formula  symmetry  system  functional  result
BiSbTe3  -  atomically thin sheet  HSE06@PBE  calculated bandgap 1.14 eV
Ti2Ni  Cmcm  (010) surface, 8.6 Å film  r2SCAN  work function Φ 3.60 eV
tetragonal Mo4Cr3  I4/mmm  Sb atom occupying a Cr lattice site (8-fold site), sublattice concentration 1/15  r2SCAN  lattice constant a 3.050 Å; c 21.31 Å; average distance from the dopant site to its 8 nearest neighbors 2.724 Å; per-atom volume change ΔV/V_0 1.852 %
CaYIr2Ga  Imm2  (010) surface, 8.6 Å film  PET-OMAD-S (machine-learned potential)  specific surface energy 1.44 J/m²
cubic Y3AlN  Pm-3m  In atom occupying an Al lattice site, sublattice concentration 1/8  r2SCAN+SOC  substitutional energy -0.61 eV
monoclinic NaLi2Ca6N3Se3  C2/m  -  AK13  hole effective mass m_h* harmonically averaged over directions 0.663 mₑ
orthorhombic Ba3PbO4  Amm2  -  HSE06+D3  hole effective mass m_h* harmonically averaged over directions 0.400 mₑ
trigonal ordered NaNbSe1.5S0.5(11-20) slab  P3m1  t_film = 5.2 Å  HISS  electron affinity 3.80 eV